Simulation summary

formula, case, functional, remark, packing density with the lowest energy per molecule (out of 2.56 and 3.41) [molecules/nm²]
hydroxylated α-Al2O3(0001) surface with 15.3 bridging OH groups per nm², "ordered monolayer of the silanetriol C10H7F17O3Si (O-H* + R-Si(OH)3 → O-Si(OH)2R* + H2O, R = 1H,1H,2H,2H-perfluorodecyl)", r2SCAN+rVV10 on rev-vdW-DF2 geometries, this kind of calculation missed its lab check; the silanes aren't cross-linked, 2.56